When a defect pair of Mg replacing Hf and H at an interstitial site in o-HfO₂ [#29] is calculated with PBE0, the pair binding energy ((Mg_Hf–Hᵢ)⁻¹ formed from Mg_Hf⁻² + Hᵢ⁺¹, energy cost of separating the pair) is 0.87 eV and the pair binding energy ((Mg_Hf–Hᵢ)⁻³ formed from Mg_Hf⁻² + Hᵢ⁻¹, energy cost of separating the pair) is -0.05 eV.